With transition-state theory on r2SCAN-D4//PBE0-D3(BJ), we obtain for the gas-phase reaction HfCl3(OMe) → HfHCl3 + HCHO (remark: not checked against measurements; the saddle lies below the separated products) a log10 k∞ (s⁻¹) at 200 °C of -15.0, a log10 k∞ (s⁻¹) at 300 °C of -9.9 and a log10 k∞ (s⁻¹) at 400 °C of -6.4.
Calculations on the gas-phase reaction Ti(NMe2)3(OEt) → Ti(NMe2)3(OH) + C2H4 with transition-state theory on r2SCAN-D4//PBE0-D3(BJ) (remark: not checked against measurements) yield a log10 k∞ (s⁻¹) at 200 °C of -15.1, a log10 k∞ (s⁻¹) at 300 °C of -10.1 and a log10 k∞ (s⁻¹) at 400 °C of -6.5.
With transition-state theory on ωB97M(2)//PBE0-D3(BJ), we obtain for the gas-phase reaction WHF5 → WF4 + HF (remark: not checked against measurements) a log10 k∞ (s⁻¹) at 200 °C of -1.9, a log10 k∞ (s⁻¹) at 300 °C of 0.9 and a log10 k∞ (s⁻¹) at 400 °C of 2.8.
With transition-state theory on ωB97M(2)//PBE0-D3(BJ), we obtain for the gas-phase reaction Bi(NiPr2)3 → BiH(NiPr2)2 + iPrN=CMe2 (remark: not checked against measurements) a log10 k∞ (s⁻¹) at 200 °C of -6.8, a log10 k∞ (s⁻¹) at 300 °C of -3.3 and a log10 k∞ (s⁻¹) at 400 °C of -0.8.
Calculations on the gas-phase reaction Ta(NEtMe)5 → TaH(NEtMe)4 + MeN=CHMe with transition-state theory on PBE0-D3(BJ) (remark: not checked against measurements) yield a log10 k∞ (s⁻¹) at 200 °C of -5.1, a log10 k∞ (s⁻¹) at 300 °C of -1.9 and a log10 k∞ (s⁻¹) at 400 °C of 0.4.
Calculations on the gas-phase reaction GeH3(NEtMe) → GeH2 + HNEtMe with transition-state theory on r2SCAN-D4//PBE0-D3(BJ) (remark: not checked against measurements) yield a log10 k∞ (s⁻¹) at 200 °C of -8.4, a log10 k∞ (s⁻¹) at 300 °C of -4.6 and a log10 k∞ (s⁻¹) at 400 °C of -1.9.
Calculations on the gas-phase reaction Hf(iPr)(OMe)3 → HfH(OMe)3 + propene with transition-state theory on PBE0-D3(BJ) (remark: not checked against measurements) yield a log10 k∞ (s⁻¹) at 200 °C of -3.7, a log10 k∞ (s⁻¹) at 300 °C of -0.8 and a log10 k∞ (s⁻¹) at 400 °C of 1.2.
With transition-state theory on ωB97M-V//PBE0-D3(BJ), we obtain for the gas-phase reaction SnMe3(OEt) → SnHMe3 + MeCHO (remark: not checked against measurements) a log10 k∞ (s⁻¹) at 200 °C of -9.8, a log10 k∞ (s⁻¹) at 300 °C of -5.7 and a log10 k∞ (s⁻¹) at 400 °C of -2.9.
With transition-state theory on ωB97M(2)//PBE0-D3(BJ), we obtain for the gas-phase reaction ZnCl(NEtMe) → ZnCl(NHMe) + C2H4 (remark: not checked against measurements) a log10 k∞ (s⁻¹) at 200 °C of -17.5, a log10 k∞ (s⁻¹) at 300 °C of -12.2 and a log10 k∞ (s⁻¹) at 400 °C of -8.3.
Calculations on the gas-phase reaction W(OtBu)5 → W(OH)(OtBu)4 + Me2C=CH2 with transition-state theory on PBE0-D3(BJ)//ωB97M-V (remark: not checked against measurements; the functionals disagree widely) yield a log10 k∞ (s⁻¹) at 200 °C of -3.7, a log10 k∞ (s⁻¹) at 300 °C of -0.7 and a log10 k∞ (s⁻¹) at 400 °C of 1.5.
Calculations on the gas-phase reaction GeH3(OSiMe3) → GeH2 + SiMe3(OH) with transition-state theory on CCSD(T)//PBE0-D3(BJ) (remark: not checked against measurements) yield a log10 k∞ (s⁻¹) at 200 °C of -14.2, a log10 k∞ (s⁻¹) at 300 °C of -9.4 and a log10 k∞ (s⁻¹) at 400 °C of -6.0.
Calculations on the gas-phase reaction Y(nPr)3 → YH(nPr)2 + propene with transition-state theory on CCSD(T)//PBE0-D3(BJ) (remark: not checked against measurements; the saddle lies below the separated products) yield a log10 k∞ (s⁻¹) at 200 °C of 5.6, a log10 k∞ (s⁻¹) at 300 °C of 7.0 and a log10 k∞ (s⁻¹) at 400 °C of 8.0.
Calculations on the gas-phase reaction GaH2(NHtBu) → GaH2(NH2) + Me2C=CH2 with transition-state theory on PBE0-D3(BJ) (remark: not checked against measurements) yield a log10 k∞ (s⁻¹) at 200 °C of -19.0, a log10 k∞ (s⁻¹) at 300 °C of -13.3 and a log10 k∞ (s⁻¹) at 400 °C of -9.3.
With transition-state theory on ωB97M-V//PBE0-D3(BJ), we obtain for the gas-phase reaction InMe2(O2CH) → InHMe2 + CO2 (remark: not checked against measurements) a log10 k∞ (s⁻¹) at 200 °C of -3.5, a log10 k∞ (s⁻¹) at 300 °C of -0.5 and a log10 k∞ (s⁻¹) at 400 °C of 1.6.
With transition-state theory on CCSD(T)//PBE0-D3(BJ), we obtain for the gas-phase reaction InMe2(NHtBu) → InMe2(NH2) + Me2C=CH2 (remark: not checked against measurements) a log10 k∞ (s⁻¹) at 200 °C of -16.9, a log10 k∞ (s⁻¹) at 300 °C of -11.6 and a log10 k∞ (s⁻¹) at 400 °C of -7.8.
With transition-state theory on r2SCAN-D4//PBE0-D3(BJ), we obtain for the gas-phase reaction As(NHtBu)3 → As(NH2)(NHtBu)2 + Me2C=CH2 (remark: not checked against measurements) a log10 k∞ (s⁻¹) at 200 °C of -16.2, a log10 k∞ (s⁻¹) at 300 °C of -11.0 and a log10 k∞ (s⁻¹) at 400 °C of -7.3.
With transition-state theory on ωB97M-V//PBE0-D3(BJ), we obtain for the gas-phase reaction Ge(NMe2)2 → GeH(NMe2) + MeN=CH2 (remark: not checked against measurements) a log10 k∞ (s⁻¹) at 200 °C of -4.0, a log10 k∞ (s⁻¹) at 300 °C of -0.9 and a log10 k∞ (s⁻¹) at 400 °C of 1.3.
Calculations on the gas-phase reaction BMe2(NHiPr) → BMe2(NH2) + propene with transition-state theory on ωB97M(2)//PBE0-D3(BJ) (remark: not checked against measurements) yield a log10 k∞ (s⁻¹) at 200 °C of -25.5, a log10 k∞ (s⁻¹) at 300 °C of -18.6 and a log10 k∞ (s⁻¹) at 400 °C of -13.7.
Calculations on the gas-phase reaction Ta(NEt)(OiPr)3 → Ta(NEt)H(OiPr)2 + Me2CO with transition-state theory on PBE0-D3(BJ) (remark: not checked against measurements; the saddle lies below the separated products) yield a log10 k∞ (s⁻¹) at 200 °C of -7.8, a log10 k∞ (s⁻¹) at 300 °C of -4.1 and a log10 k∞ (s⁻¹) at 400 °C of -1.4.
With transition-state theory on PBE0-D3(BJ), we obtain for the gas-phase reaction Ca(OEt)2 → CaH(OEt) + MeCHO (remark: not checked against measurements; the saddle lies below the separated products) a log10 k∞ (s⁻¹) at 200 °C of -6.5, a log10 k∞ (s⁻¹) at 300 °C of -2.0 and a log10 k∞ (s⁻¹) at 400 °C of 1.1.
With transition-state theory on ωB97M-V//PBE0-D3(BJ), we obtain for the gas-phase reaction La(NiPr2)3 → LaH(NiPr2)2 + iPrN=CMe2 (remark: not checked against measurements; the saddle lies below the separated products) a log10 k∞ (s⁻¹) at 200 °C of 0.7, a log10 k∞ (s⁻¹) at 300 °C of 4.3 and a log10 k∞ (s⁻¹) at 400 °C of 6.0.
With transition-state theory on ωB97M-V//PBE0-D3(BJ), we obtain for the gas-phase reaction GeH3Me → GeH2 + CH4 (remark: not checked against measurements) a log10 k∞ (s⁻¹) at 200 °C of -14.4, a log10 k∞ (s⁻¹) at 300 °C of -9.4 and a log10 k∞ (s⁻¹) at 400 °C of -5.9.
With transition-state theory on ωB97M-V//PBE0-D3(BJ), we obtain for the gas-phase reaction GaCl2(NEt2) → GaCl2(NHEt) + C2H4 (remark: not checked against measurements) a log10 k∞ (s⁻¹) at 200 °C of -20.5, a log10 k∞ (s⁻¹) at 300 °C of -14.5 and a log10 k∞ (s⁻¹) at 400 °C of -10.3.
Calculations on the gas-phase reaction SnH3(NEt2) → SnH4 + EtN=CHMe with transition-state theory on r2SCAN-D4//PBE0-D3(BJ) (remark: not checked against measurements) yield a log10 k∞ (s⁻¹) at 200 °C of -12.3, a log10 k∞ (s⁻¹) at 300 °C of -7.8 and a log10 k∞ (s⁻¹) at 400 °C of -4.7.